DD-r2SCANH run on tetragonal Rb2MgCdF6 (space group #123) finished: calculated largest energy gap near the Fermi level = 10.06 eV, calculated electronic gap between occupied and empty levels = 10.06 eV
HSE run on Fe6Co2PdNi3 (space group P2/m), Cu substituting for Co, 1 in 4 finished: density of states within about 0.4 eV of the Fermi energy = 0.359 states/eV per atom, spin polarization near E_F = -46.79 %, total magnetization of the cell = 46.56 μB, largest local magnetic moment (spin contribution) = 3.323 μB
r²SCAN run on tetragonal Hf2ZrGeO8 (space group #121), neutral O vacancy (3-fold site), 24-atom cell, from the pure elements (remark: doubtful) finished: E_form = 6.78 eV
HSE run on trigonal Nb3Mo3CN5 (space group #156), neutral Nb vacancy (site 3 of 3), 48-atom cell, from the pure elements (remark: doubtful: it includes the strain energy of another functional's geometry) finished: E_form = 1.63 eV
optB86b-vdW run on SrPd5Bi2 (space group Immm), (001) surface, 5.7 Å film (remark: doubtful: it includes the strain energy of another functional's geometry) finished: surface energy per unit area = 1.11 J m⁻²
r²SCAN run on trigonal ScAgGa (space group #157), Cu at the Ag position (next to 3 Ga and 6 Sc), 1 in 9 finished: density of states within about 0.4 eV of the Fermi energy = 0.423 states/eV per atom
N12 run on TiB (space group Pnma), Al substituting for B, 1 in 16 (remark: doubtful: it includes the strain energy of another functional's geometry) finished: ΔE_sub = 3.25 eV
GGA-PBEsol run on Ti2Ta, thin (10-11)-oriented layer, about 9 Å thick, with Hf for the outermost Ti finished: calculated E_gap = 0.00 eV
r²SCAN run on NiAu4Cu3Sn4 (space group Pmmm), neutral Sn-on-Cu antisite (site 3 of 3), 24-atom cell, from the pure elements (remark: doubtful) finished: E_form = 1.28 eV
GGA-PBEsol run on ZrTiGe2Te2 (space group P4mm), neutral Ge vacancy, 24-atom cell, from the pure elements finished: E_form = 1.75 eV
GGA-PBEsol run on trigonal CaYNi2As2 (space group #164), neutral As vacancy, 24-atom cell, from the pure elements finished: E_form = 4.12 eV
GGA-PBEsol run on Ag2Cu2TiS4 (space group I-42m), Sc substituting for Ti, 1 in 4 finished: ΔE_sub = 0.45 eV
r²SCAN run on tetragonal Nb2Si (space group #140), (101)-oriented surface, 9.8 Å film finished: mean distance to the closest neighbouring atom = 2.594 Å, height difference between the highest and lowest nuclei in the film = 8.142 Å, minimum nearest-neighbour distance = 2.544 Å
GGA-PBEsol run on monoclinic Y2ScNiZn2 (space group #10) finished: density of states within about 0.4 eV of the Fermi energy = 0.745 states/eV per atom, modulus of rigidity (Hill average) = 39.03 GPa, Hill Young's modulus E_H = 100.5 GPa, mixing energy relative to Sc3NiZn2 and Y3NiZn2 in the Cmmm structure = 29.04 meV per atom, Poisson's ratio (Hill) = 0.288, longitudinal acoustic velocity (polycrystalline average) = 4.726 km s⁻¹
HSE run on tetragonal ZrCoBC (space group #129) (remark: doubtful: it includes the strain energy of another functional's geometry) finished: formation enthalpy = -0.53 eV atom⁻¹
r²SCAN run on trigonal Ag4Cu5 (space group #156) finished: cell length a = 2.751 Å, c = 19.54 Å
HSE run on monoclinic Ca2HfZrSb4 (space group #10), neutral Zr on the Hf site, 32-atom cell, from the pure elements (remark: doubtful: it includes the strain energy of another functional's geometry) finished: E_form = -0.30 eV
r2SCAN+D3(BJ)-ATM run on tetragonal SrRhAuGa2 (space group #129) finished: density of states within about 0.2 eV of the Fermi energy = 0.423 states/eV per atom
PBEsol+SOC run on cubic MnFe2Ga (space group #225) (remark: not the ground state) finished: density of states within about 0.2 eV of the Fermi energy = 0.432 states/eV per atom, largest local magnetic moment (spin contribution) = 2.333 μB, maximum magnitude of the site-projected orbital moment = 0.009 μB
DFT-LDA run on fcc cobalt finished: magnetic moment = 1.59 μB per atom [experiment: saturation moment per atom = 1.7 μB (fcc, approximate value)]
SevenNet-l3i5 (machine-learned potential) run on monoclinic Ta3NbN4O4 (space group #5) finished: volume = 13.4 A^3/atom
mTASK run on monoclinic Ge5Te6 (space group #12), (110)-oriented surface, 11.6 Å film finished: IP = 4.61 eV
PBEsol+SOC run on tetragonal PtNi2 (space group #141), (001)-oriented surface, 5.5 Å film finished: magnetic moment = 0.61 μB per atom
HSE run on orthorhombic Cd3Se2Te (space group #43) (remark: doubtful: it includes the strain energy of another functional's geometry) finished: formation enthalpy = -0.69 eV atom⁻¹